Task: estimate the r2SCAN on HSE06 geometries result for an osmium-for-titanium substitution in rutile TiO2 (charge 0, spin 1, about D2h symmetry, nucleus: Ti with 6 O at 1.92 to 1.97 Å, 3.59 Å from the atom with the most spin, mean of 4 alike) (remark: not checked against measurements).
Answer: quadrupole coupling constant eQV_zz/h for titanium-47 -13.3 MHz

Q: What does PBEsol on HSE06 geometries give for a carbon-for-silicon substitution adjacent to a titanium-for-silicon substitution in beta-Si3N4 (charge +1, spin 1/2, about C1 symmetry, nucleus: Ti with 4 N at 1.85 to 1.97 Å, part of the defect, 3.33 Å from the atom with the most spin) (remark: not checked against measurements)?
A: The quadrupole coupling constant eQV_zz/h for titanium-47 is 39.0 MHz.

Q: What does PBEsol on HSE06 geometries give for a palladium-for-titanium substitution in tetragonal SrTiO3 (I4/mcm, no. 140) (charge -2, spin 1, about Ci symmetry, nucleus: Ti with 6 O at 1.80 to 2.02 Å, 3.9 Å from the atom with the most spin, mean of 4 alike) (remark: not checked against measurements; some of the distortion may be the host's own)?
A: The quadrupole coupling constant eQV_zz/h for titanium-47 is -26.5 MHz.

Q: What does PBEsol on HSE06 geometries give for a titanium-for-hafnium substitution adjacent to an yttrium-for-hafnium substitution in hafnon (HfSiO4) (charge 0, spin 1/2, about C1 symmetry, nucleus: Ti with 8 O at 1.96 to 2.57 Å, part of the defect, 2.18 Å from the atom with the most spin) (remark: not checked against measurements)?
A: The quadrupole coupling constant eQV_zz/h for titanium-47 is 29.6 MHz.